Computed values

We ran TM on GeGaAsS in P3m1 (remark: doubtful) and found that its m<sub>e</sub>* is 0.16 m₀.

We ran DFT-PBEsol on TaCuGe2 in P4/nmm and found that its lowest ω<sub>opt</sub>(Γ) (< 0 if imaginary) is 73.67 cm^-1.

We ran HSE06+D3(BJ) on rhombohedral RaIn<sub>2</sub>Br<sub>6</sub> in No. 146 (remark: doubtful) and found that its hole conductivity effective mass (directional harmonic mean) is 2.820 m₀.

When tetragonal AgHg<sub>2</sub>InTe<sub>4</sub> in No. 121 is calculated with PET-OMAD-S (machine-learned potential), the G<sub>Hill</sub> is 12.28 GPa, the isotropic Young's modulus in the Voigt–Reuss–Hill (VRH) scheme is 33.51 GPa, the C<sub>11</sub> is 50.10 GPa, the C<sub>12</sub> is 36.64 GPa, the C<sub>13</sub> is 36.48 GPa and the C<sub>33</sub> is 50.08 GPa.